Compound & Symmetry & Functional & Formation energy [eV per atom] \\
\hline
Y2RuIr3P4 & P-4m2 & r²SCAN & -1.1 \\
KPb2UCl8 & P2/m & r2SCAN+U & -1.8 \\